N interstitial at the Al-terminated θ-CuAl2(001)–Ta-terminated WC-type TaN(0001) coincidence interphase boundary, one solute atom per 1.08 nm², matched at 3:15 surface cells, rotated by 15°, TaN strained by 0.1% and -3.7%
functional: DFT-r2SCAN
remark: not checked against measurements; an idealized interface, with no sites tried inside the TaN
lowest segregation energy relative to an interstitial site in bulk CuAl2 (negative = favored): -0.46 eV